Computed values

MgPb2S3 (space group #71) / DFT-PBEsol (remark: without LO-TO splitting) / highest phonon wavenumber at q = 0 (without LO–TO splitting): 248 1/cm
CaZrGeO5 (space group #2) / SevenNet-l3i5 (machine-learned potential) / volume: 14 Å^3/atom
NbWMoC3 (space group Amm2) / DFT (LDA) / D(E) averaged from about 0.2 eV below to about 0.2 eV above EF: 0.505 states/eV per atom
Rb2TlInTe2 (space group #6) / DFT-HSE06 / calculated bandgap: 1.5 eV
Al3GaN4 (space group #215) / DFT-HSE06 (remark: doubtful: it includes the strain energy of another functional's geometry) / energy relative to the composition-weighted average of AlN and GaN in their F-43m forms: 0.367 meV/atom
In4BSb5 (space group #160) / SCAN+rVV10 / D(E) averaged from about 0.2 eV below to about 0.2 eV above EF: 0.084 states/eV per atom
Al5P3AsSb (space group R3m) / BLYP / volume: 24 Å^3/atom
La3GaC (space group #221) / PET-OMat-S (machine-learned potential) / longitudinal sound velocity vl (polycrystalline): 4.079 km s⁻¹ / transverse wave speed cT in a polycrystalline solid: 2.359 km s⁻¹ / Debye temperature from elastic constants: 257.6 K
Al2GaB2P5 (space group #8), ε_[010] = +4.5%, uniaxial / DFT-PBEsol (remark: without LO-TO splitting) / highest phonon wavenumber at q = 0 (without LO–TO splitting): 689 1/cm
ZnCd5S4Te2 (space group P1) / PBEsol+D3(BJ) (remark: doubtful: it includes the strain energy of another functional's geometry) / energy relative to the composition-weighted average of Zn3S2Te and Cd3S2Te in their Imm2 forms: 6.031 meV/atom
HfSeTe (space group #156), at 3 GPa / optB88-vdW (remark: without LO-TO splitting) / highest phonon wavenumber at q = 0 (without LO–TO splitting): 203 1/cm
cubic ZnTe, ε_[001] = +1.2%, uniaxial / DFT-PBEsol / strain energy Es: 0.404 meV/atom / uniaxial stress σ (positive in tension): 0.526 GPa
VTiSn2C4 (space group P3m1), on the lattice of HfTiSn2C4 / optB86b-vdW / calculated bandgap: 0.0 eV
Pd2CuAl4 (space group #123) / DFT-r2SCAN / ρph(300 K) in the ab plane: 7.004 μΩ-cm / c-axis electron-phonon resistivity at 300 K: 8.438 μΩ-cm / electron-phonon mass enhancement parameter λ: 0.364 / average distance an electron travels between collisions at 300 K: 13.94 nm
Hf2PbC MAX phase, (0001) in-plane biaxial strain of +0.75% / PET-MAD-S 1.6 (machine-learned potential) / volume: 18 Å^3/atom
HfZrPtSe6 (space group #156) / r²SCAN+D3(BJ) / crystal density: 7.203 g/cm³ / average distance from each atom to its closest neighbor: 2.621 Å / lattice constant a: 3.743 Å / lattice parameter c: 17.83 Å / mean bond length between the Se site and its 3 nearest neighbours: 2.621 Å